Within r²SCAN+rVV10, an unsupported (001) nanosheet comprising 6 cationic layers of orthorhombic Pca21-Hf0.5Zr0.5O2 ([001] polar axis, layer-by-layer Hf/Zr ordering, H2O adsorption on both faces (3 per face per 26 Å²), faces assigned by as-cut polarity) (remark: not checked against measurements; the film left that phase as it relaxed, and what it became depends on the search) is found to have an interplanar spacing of cation planes 3 and 4, indexed from the surface the polarization points toward of 2.812 Å.